DFT results

PBEsol predicts that the (110) surface of PtAl (P4/mmm) (9.0-Å-thick slab) has an average nearest-neighbor distance ⟨dNN⟩ of 2.591 Å, a distance between the top and bottom atomic planes of the slab of 6.748 Å and a shortest interatomic distance d_min of 2.533 Å.
PBEsol gives the (010) surface of Pb5SSe2Te2 (R3m) (8.8 Å film) an average nearest-neighbor distance ⟨dNN⟩ of 2.857 Å, a distance between the top and bottom atomic planes of the slab of 6.997 Å and a shortest interatomic distance d_min of 2.734 Å.
PBEsol predicts that the (010) surface of AlBNAs (Cm) (5.3 Å film) has an average nearest-neighbor distance ⟨dNN⟩ of 1.642 Å, a distance between the top and bottom atomic planes of the slab of 5.457 Å and a shortest interatomic distance d_min of 1.330 Å.
r2SCAN predicts that the (111) surface of cubic Na2S (15.1-Å-thick slab) has an average nearest-neighbor distance ⟨dNN⟩ of 2.810 Å, a distance between the top and bottom atomic planes of the slab of 13.04 Å and a shortest interatomic distance d_min of 2.791 Å.
rVV10 gives a two-dimensional crystal of MnFeCl4 (C2/m) (1 layer thick) an average nearest-neighbor distance ⟨dNN⟩ of 2.510 Å, a geometric thickness (center to center of the outermost atoms) of 2.817 Å, an a-axis length of 3.613 Å and a unit-cell parameter b of 6.328 Å.
PBE gives the (11-20) surface of Ca2N (R-3m) (9.0 Å film) an average nearest-neighbor distance ⟨dNN⟩ of 2.288 Å, a distance between the top and bottom atomic planes of the slab of 7.143 Å and a shortest interatomic distance d_min of 2.203 Å.
PBE predicts that the (100) surface of TaNi3 (Pmmn) (4.3 Å film) has an average nearest-neighbor distance ⟨dNN⟩ of 2.452 Å, a distance between the top and bottom atomic planes of the slab of 2.211 Å and a shortest interatomic distance d_min of 2.450 Å.
PBEsol gives the (110) surface of NaCl-type SnSe (18.9-Å-thick slab) an average nearest-neighbor distance ⟨dNN⟩ of 2.865 Å, a distance between the top and bottom atomic planes of the slab of 16.62 Å and a shortest interatomic distance d_min of 2.804 Å.
PBEsol predicts that a (001) thin film of MgCuAl2 (thickness ≈ 7 Å, Tl substituted for the outermost Al) has an average nearest-neighbor distance ⟨dNN⟩ of 2.638 Å, a geometric thickness (center to center of the outermost atoms) of 7.431 Å and a nearest-neighbor distance between a substituted site and the rest of the film of 2.928 Å.
PBE+D3(BJ) gives a two-dimensional crystal of InSb3Se3Te3 (Cm) (N = 2 layers) an average nearest-neighbor distance ⟨dNN⟩ of 2.852 Å, a geometric thickness (center to center of the outermost atoms) of 16.98 Å and an average interlayer spacing of 9.682 Å.
PBE+D3(BJ) predicts that a two-dimensional crystal of ordered Ga0.5Al0.5Te (P3m1) (N = 3 layers) has an average nearest-neighbor distance ⟨dNN⟩ of 2.583 Å, a geometric thickness (center to center of the outermost atoms) of 21.92 Å and an average interlayer spacing of 8.426 Å.
r2SCAN+D3(BJ) predicts that a two-dimensional crystal of ZrTiP2Cl2 (Pm) (N = 2 layers) has an average nearest-neighbor distance ⟨dNN⟩ of 2.482 Å, a geometric thickness (center to center of the outermost atoms) of 9.034 Å and an average interlayer spacing of 6.009 Å.
PBE predicts that the (100) surface of GeSiN2O (P21) (9.7-Å-thick slab) has an average nearest-neighbor distance ⟨dNN⟩ of 1.691 Å, a distance between the top and bottom atomic planes of the slab of 8.142 Å and a shortest interatomic distance d_min of 1.611 Å.
PBE predicts that the (10-10) surface of hexagonal close-packed Zn (11.4-Å-thick slab) has an average nearest-neighbor distance ⟨dNN⟩ of 2.626 Å, a distance between the top and bottom atomic planes of the slab of 9.419 Å and a shortest interatomic distance d_min of 2.626 Å.
PBE gives the (001) surface of MoSi2-type Hf2Cu (16.8-Å-thick slab) an average nearest-neighbor distance ⟨dNN⟩ of 2.822 Å, a distance between the top and bottom atomic planes of the slab of 14.47 Å and a shortest interatomic distance d_min of 2.785 Å.
PBE gives the (100) surface of WGeSi (Cmmm) (9.3-Å-thick slab) an average nearest-neighbor distance ⟨dNN⟩ of 2.561 Å, a distance between the top and bottom atomic planes of the slab of 7.482 Å and a shortest interatomic distance d_min of 2.486 Å.
PBEsol predicts that the (0001) surface of hcp Ru (P63/mmc) (8.5-Å-thick slab) has an average nearest-neighbor distance ⟨dNN⟩ of 2.569 Å, a distance between the top and bottom atomic planes of the slab of 6.225 Å and a shortest interatomic distance d_min of 2.569 Å.
PBEsol predicts that the (010) surface of PbZnS2 (Cm) (5.7 Å film) (remark: doubtful: the cells may differ in a second way, such as a distortion that only some of them made, so their differences needn't come from the stated change) has an average nearest-neighbor distance ⟨dNN⟩ of 2.301 Å, a distance between the top and bottom atomic planes of the slab of 4.085 Å and a shortest interatomic distance d_min of 2.113 Å.
PBE gives a (010) thin film of HfWO4 (~10 Å slab cut parallel to {110} of the tetragonal parent structure, with Se occupying the outermost O sites) an average nearest-neighbor distance ⟨dNN⟩ of 2.074 Å, a geometric thickness (center to center of the outermost atoms) of 11.17 Å and a nearest-neighbor distance between a substituted site and the rest of the film of 2.439 Å.
r2SCAN+D3(BJ) gives a sheet of Sn3ZnO4 (Pmm2) (2 layers) an average nearest-neighbor distance ⟨dNN⟩ of 2.093 Å, a geometric thickness (center to center of the outermost atoms) of 7.143 Å and an average interlayer spacing of 4.834 Å.
r2SCAN gives the (010) surface of TiIrSi2 (Pmc21) (9.3-Å-thick slab) an average nearest-neighbor distance ⟨dNN⟩ of 2.390 Å, a distance between the top and bottom atomic planes of the slab of 8.743 Å and a shortest interatomic distance d_min of 2.304 Å.
PBEsol gives the (11-20) surface of WCo (P-6m2) (8.1-Å-thick slab) an average nearest-neighbor distance ⟨dNN⟩ of 2.465 Å, a distance between the top and bottom atomic planes of the slab of 6.523 Å and a shortest interatomic distance d_min of 2.415 Å.
PBEsol gives the (0001) surface of BaSn3 (P63/mmc) (8.1 Å film) an average nearest-neighbor distance ⟨dNN⟩ of 3.179 Å, a distance between the top and bottom atomic planes of the slab of 5.174 Å and a shortest interatomic distance d_min of 3.039 Å.
PBEsol gives the (010) surface of MgZnO2 (Cm) (8.2 Å film) an average nearest-neighbor distance ⟨dNN⟩ of 1.922 Å, a distance between the top and bottom atomic planes of the slab of 6.557 Å and a shortest interatomic distance d_min of 1.854 Å.
PBEsol predicts that the (001) surface of CoNiSi2 (P21) (8.8-Å-thick slab) has an average nearest-neighbor distance ⟨dNN⟩ of 2.290 Å, a distance between the top and bottom atomic planes of the slab of 7.361 Å and a shortest interatomic distance d_min of 2.264 Å.
PBE predicts that the (100) surface of Co2NiSi6 (I4/mmm) (7.6 Å film) has an average nearest-neighbor distance ⟨dNN⟩ of 2.314 Å, a distance between the top and bottom atomic planes of the slab of 6.039 Å and a shortest interatomic distance d_min of 2.266 Å.
PBEsol predicts that the (100) surface of tetragonal Pt2Si (5.9-Å-thick slab) has an average nearest-neighbor distance ⟨dNN⟩ of 2.417 Å, a distance between the top and bottom atomic planes of the slab of 3.934 Å and a shortest interatomic distance d_min of 2.407 Å.
PBE predicts that the (11-20) surface of TaNbCN (R3m) (4.7-Å-thick slab) has an average nearest-neighbor distance ⟨dNN⟩ of 2.144 Å, a distance between the top and bottom atomic planes of the slab of 3.191 Å and a shortest interatomic distance d_min of 2.079 Å.
PBEsol predicts that the (100) surface of Ta2NbC3 (C2/m) (13.3-Å-thick slab) has an average nearest-neighbor distance ⟨dNN⟩ of 2.166 Å, a distance between the top and bottom atomic planes of the slab of 11.21 Å and a shortest interatomic distance d_min of 2.060 Å.
PBE+D3(BJ) gives a two-dimensional crystal of In2GaSe2S (Cm) (1 layer thick) an average nearest-neighbor distance ⟨dNN⟩ of 2.532 Å, a geometric thickness (center to center of the outermost atoms) of 5.290 Å, an a-axis length of 3.878 Å and a unit-cell parameter b of 20.17 Å.
PBE predicts that the (101) surface of C16 Zr2Ni (I4/mcm) (4.1 Å film) has an average nearest-neighbor distance ⟨dNN⟩ of 2.518 Å, a distance between the top and bottom atomic planes of the slab of 2.462 Å and a shortest interatomic distance d_min of 2.445 Å.
PBEsol predicts that the (010) surface of YSc2N3 (Immm) (4.6-Å-thick slab) has an average nearest-neighbor distance ⟨dNN⟩ of 2.151 Å, a distance between the top and bottom atomic planes of the slab of 2.560 Å and a shortest interatomic distance d_min of 2.098 Å.